First-principles data

| Compound | Space group | Functional | Electron eff. mass (ab plane) [m_e] | Electron effective mass along c [m_e] |
|---|---|---|---|---|
| La4Cu4O4Se3S | P4mm | r²SCAN | 0.44 | 3.1 |